Calculated properties

## the reactant complex of the gas-phase protolysis Rh(acac)(cod) + CH3CH(CH3)OH → Rh(CH3CH(CH3)O)(cod) + Hacac, singlet; Hacac: acetylacetone (enol), acac: acetylacetonate, cod: 1,5-cyclooctadiene
ωB97X-D3(BJ) results
Rh-O distance (bond that the reaction breaks): 2.05 Å
Rh-O Mayer bond order (bond that the reaction breaks): 0.68
H-O distance (bond that the reaction breaks): 0.97 Å
H-O Mayer bond order (bond that the reaction breaks): 0.94
Rh-O distance (bond that the reaction forms): 3.91 Å
Rh-O Mayer bond order (bond that the reaction forms): 0.00

## reactant complex of the gas-phase protolysis Rh(C2H4)2(acac) + PH3 → Rh(C2H4)2(PH2) + Hacac, singlet; Hacac: acetylacetone (enol), acac: acetylacetonate
ωB97X-D3(BJ) results
Rh-O distance (bond that the reaction breaks): 2.06 Å
Rh-O Mayer bond order (bond that the reaction breaks): 0.76
H-P distance (bond that the reaction breaks): 1.41 Å
H-P Mayer bond order (bond that the reaction breaks): 0.94
Rh-P distance (bond that the reaction forms): 2.18 Å
Rh-P Mayer bond order (bond that the reaction forms): 0.95

## gas-phase ligand exchange Rh(hfac)(CO)2 + SiH2Cl2 → RhCl(CO)2 + SiH2ClOC(CF3)(CHC(CF3)(O)), hfac: hexafluoroacetylacetonate
ωB97X-D3(BJ) results
Rh-O distance (reacting bond in the first reactant): 2.05 Å
Rh-O Mayer bond order (reacting bond in the first reactant): 0.74
Hirshfeld charge on the Rh in the first reactant: 0.25 e
Si-Cl distance (reacting bond in the second reactant): 2.04 Å
Si-Cl Mayer bond order (reacting bond in the second reactant): 1.18
Hirshfeld charge on the Si in the second reactant: 0.35 e